gaseous NiH(dmamp)⁺, doublet, cation of: (1-dimethylamino-2-methyl-2-propoxo)hydridonickel by ωB97X-D3(BJ) -> Ni-H distance (center to ligand) 1.430 Å, Ni-O distance 1.741 Å, Ni-N distance 1.981 Å, H-Ni-N angle 101 degrees, H-Ni-O angle 83 degrees, N-Ni-O angle 97 degrees